{"formula": "monoclinic zirconium oxide", "case": "iridium at the zirconium position, 0 charge state, S = 1/2, symmetry close to C1", "xc": "HSE06", "sum of Ir atomic spin populations [electrons]": 0.75, "sum of O atomic spin populations [electrons]": 0.23, "sum of Zr atomic spin populations [electrons]": 0.02}